DFT results

At the HSE06 level, orthorhombic W2VSi2Ge (space group Cmmm) shows a DOS near E_F (about ±0.2 eV) of 0.519 states/eV per atom.